According to DFT (r2SCAN), Li2Pt3B (P4_332) has a states at the Fermi level of 0.30 per eV per atom. According to DFT (r2SCAN), La2YCo (Pnma) has a states at the Fermi level of 0.95 per eV per atom. According to DFT (r2SCAN), NbNiZn2 (P4/mmm) has a states at the Fermi level of 0.53 per eV per atom. At the r2SCAN+U level, Sr3Nb2MoO9 (P-3m1) shows a states at the Fermi level of 0.14 per eV per atom. At the DFT (r2SCAN) level, CuGa2Se4 (P-42m) shows a states at the Fermi level of 0.58 per eV per atom. According to r2SCAN+rVV10, Na2HfSnSe4 (P2/m) has a states at the Fermi level of 0.035 per eV per atom. At the DFT (r2SCAN) level, SrMgPd2Ge2 (P-3m1) shows a states at the Fermi level of 0.40 per eV per atom. According to DFT (r2SCAN), CaIrZnIn (Cmc2_1) has a states at the Fermi level of 0.55 per eV per atom. According to DFT (r2SCAN), ZnRhTeO6 (P-31c) has a states at the Fermi level of 0.38 per eV per atom. According to DFT (r2SCAN), NaEuTl2 (Fm-3m) has a states at the Fermi level of 0.56 per eV per atom. According to r2SCAN+U+rVV10, K2CrI4 (I4/mmm) has a states at the Fermi level of 0.10 per eV per atom. At the DFT (r2SCAN) level, LaZn3In (Cmme) shows a states at the Fermi level of 0.42 per eV per atom. According to DFT (r2SCAN), Sc5SiS4 (I4/m) has a states at the Fermi level of 0.40 per eV per atom. At the DFT (r2SCAN) level, Fe5Zn2Ga (I4/mmm) shows a states at the Fermi level of 0.43 per eV per atom. At the DFT (r2SCAN) level, Mn3Ni12Ga (P4/mmm) shows a states at the Fermi level of 0.43 per eV per atom. At the DFT (r2SCAN) level, NbFe4Zn (F-43m) shows a states at the Fermi level of 0.41 per eV per atom.